Compound & Symmetry & Case & Method & Remark & Result \\
\hline
PtS₄Se₂Sn₂ & #8 & nanosheet, 1 ML & HISS & - & computed smallest direct gap 2.551 eV; harmonic average of the effective mass of holes over crystal directions 0.393 m_e \\
Cu₅Sn & #216 & point defect V_Cu⁰ (6-fold site), Cu-rich limit, 24-atom supercell & GGA-PBEsol & - & ΔE_f 0.80 eV \\
Mn3Co & P63/mmc & (0001) surface, 3.9 Å film & HSE & - & WF 5.07 eV \\
CuMg₅Ni₂O₈ & #123 & point defect V_Mg⁰ (site 1 of 2), 32-atom supercell & TASK & doubtful & density of states within about 0.4 eV of the Fermi energy 0.156 states/eV per atom; spin polarisation in the vicinity of the Fermi level 55.81 %; total spin moment m_s of the cell 4.717 μ_B; max. atomic spin moment m_s 1.572 μ_B \\